crystal, symmetry, system, functional, remark, result
an extra Ca atom in amorphous Ta3N5, -, "charge +2, mean over cells", r2SCAN, a learned potential made the glass, Bader charge of Ca (at the start of migration) 1.57 e; net spin moment (at the start of migration) 0.0 μB; distance from Ca to its nearest atom (at the start of migration) 2.33 Å; strain energy of the glass (at the start of migration) 0.92 eV
cubic Y₂O₃, "Ia3̄, No. 206", "Ca_Y-Zr_Y associate, charge 0, on the Y site with 6 O at 2.28 Å and the Y site with 6 O at 2.25 to 2.33 Å, atom: Ca with 6 O at 2.35 to 2.46 Å, part of the defect", r2SCAN, -, Bader charge of Ca (ground state) 1.57 e